α-cristobalite SiO2(101) with a single-silanol density of 4.9 nm⁻², band of the symmetric Mo-Cl stretch of Cl bonded to Mo (one mode per cell) at the reacting site after the step O-H* + MoCl5 → O-MoCl4* + HCl, computational cell 1.6 nm² in area / rev-vdW-DF2 (remark: such values missed their lab check in r2SCAN+rVV10; the product may have lower forms; less sure, as it couples to atoms that were held) / harmonic frequency: 391 1/cm